Simulation summary

crystal, space group, system, functional, calculated energy gap [eV]
Ti₄AlGeN₂, P6̄m2, -, HISS, 0.00
ZnHgSeTe, C2, -, r2SCANh, 0.86
Cs₂SiH₆, Fm3̄m, "(110) surface, 11.8 Å film", HISS+SOC, 3.71
Li2BaCd2Ge2, R-3m, -, TM, 0.00